{"formula": "BN", "case": "sheet, -1.2% uniaxial strain along a shortest lattice vector", "xc": "non-SCC DFTB+LJ (tight binding)", "E(ε) − E(0) [meV atom⁻¹]": 3.524, "in-plane uniaxial stress (+ tensile, − compressive) [N/m]": -3.455}
{"formula": "14H-SiC", "sg": "P3m1", "case": "+3% biaxial strain in the (0001) plane, other dimensions held", "xc": "Tersoff (force field)", "E(ε) − E(0) [meV atom⁻¹]": 32.58, "direction-averaged in-plane stress σ_ip (positive for tension) [GPa]": 16.18}
{"formula": "Co6PtNi", "sg": "P-6m2", "case": "+1.6% axial strain in the [0001] direction", "xc": "SevenNet-l3i5 (machine-learned potential)", "E(ε) − E(0) [meV atom⁻¹]": 3.073, "σ (uniaxial, tension positive) [GPa]": 5.311}
{"formula": "BiSb3Se2Te4", "sg": "Cm", "case": "(001) biaxial strain, ε = +0.8%", "xc": "MACE-MPA-0 (machine-learned potential)", "E(ε) − E(0) [meV atom⁻¹]": 0.417, "direction-averaged in-plane stress σ_ip (positive for tension) [GPa]": 0.240}
{"formula": "SnSi11", "sg": "C222", "case": "+1.6% biaxial strain in the (001) plane, other dimensions held", "xc": "PBEsol", "remark": "doubtful", "E(ε) − E(0) [meV atom⁻¹]": 6.464}
{"formula": "Ta2VNb3C6", "sg": "C2/m", "case": "(100)-plane biaxial strain: +2.25%, cell clamped out of plane", "xc": "PET-OMAD-S (machine-learned potential)", "E(ε) − E(0) [meV atom⁻¹]": 22.55, "direction-averaged in-plane stress σ_ip (positive for tension) [GPa]": 14.18}
{"formula": "ordered CdSe0.5Te0.5", "sg": "R3m", "case": "(0001) biaxial strain, ε = +1%", "xc": "PBE", "E(ε) − E(0) [meV atom⁻¹]": 1.430, "direction-averaged in-plane stress σ_ip (positive for tension) [GPa]": 0.686}
{"formula": "Sc6HgAlC2", "sg": "P4/mmm", "case": "(001) biaxial strain, ε = -2.25%", "xc": "PET-OMat-S (machine-learned potential)", "E(ε) − E(0) [meV atom⁻¹]": 13.22, "direction-averaged in-plane stress σ_ip (positive for tension) [GPa]": -5.309}
{"formula": "Bi4AsO4I", "sg": "C2/m", "case": "-0.75% uniaxial strain along [001]", "xc": "r2SCAN", "E(ε) − E(0) [meV atom⁻¹]": 0.285, "σ (uniaxial, tension positive) [GPa]": -0.597}
{"formula": "Sr2NbTiO6", "sg": "P4/mmm", "case": "+1% uniaxial strain along [001]", "xc": "PET-OMAD-S (machine-learned potential)", "E(ε) − E(0) [meV atom⁻¹]": 1.105, "σ (uniaxial, tension positive) [GPa]": 2.848}
{"formula": "orthorhombic tridymite (silicon dioxide)", "sg": "C2221", "case": "(001) biaxial strain, ε = -2%", "xc": "PBEsol", "E(ε) − E(0) [meV atom⁻¹]": 2.958, "direction-averaged in-plane stress σ_ip (positive for tension) [GPa]": -1.192}
{"formula": "TlGaTi2S6", "sg": "Pmm2", "case": "-1.6% biaxial strain in the (001) plane", "xc": "LDA", "E(ε) − E(0) [meV atom⁻¹]": 2.807, "direction-averaged in-plane stress σ_ip (positive for tension) [GPa]": -1.057}
{"formula": "iron orthotantalate", "sg": "F222", "case": "-1.6% axial strain in the [100] direction", "xc": "PET-OMat-S (machine-learned potential)", "E(ε) − E(0) [meV atom⁻¹]": 2.815, "σ (uniaxial, tension positive) [GPa]": -4.290}
{"formula": "bismuth(III) telluride", "case": "2D form, +0.5% in-plane biaxial strain", "xc": "PET-OMat-S+D3(BJ) (machine-learned potential)", "E(ε) − E(0) [meV atom⁻¹]": 0.307, "mean in-plane 2D stress (positive = tensile) [N/m]": 0.297}
{"formula": "1T-hafnium disulphide", "case": "(0001) biaxial strain, ε = -2%", "xc": "PET-MAD-S 1.6+D3(BJ) (machine-learned potential)", "E(ε) − E(0) [meV atom⁻¹]": 9.704, "direction-averaged in-plane stress σ_ip (positive for tension) [GPa]": -3.619}
{"formula": "NiCu4", "sg": "R-3m", "case": "-2.4% axial strain in the [0001] direction", "xc": "PET-OMat-S (machine-learned potential)", "E(ε) − E(0) [meV atom⁻¹]": 4.852, "σ (uniaxial, tension positive) [GPa]": -5.631}